Simulation summary

[r²SCAN] Fe3NiP8 (space group P2/m): shortest Fe–P bond length = 2.20 Å, first-neighbor distance r(P–P) = 2.23 Å, shortest Ni–P bond length = 2.28 Å
[r²SCAN+U] KPuBr5 (space group C2/c): shortest Pu–Br bond length = 2.70 Å, shortest K–Br bond length = 3.32 Å
[r²SCAN+U] Cr2O2(PO4)(P2O7) (space group P21/c): shortest P–O bond length = 1.50 Å, shortest Cr–O bond length = 1.54 Å
[r²SCAN+U] Pb2CoTeO6 (space group P-1, No. 2): shortest Te–O bond length = 1.93 Å, shortest Co–O bond length = 2.10 Å, shortest Pb–O bond length = 2.59 Å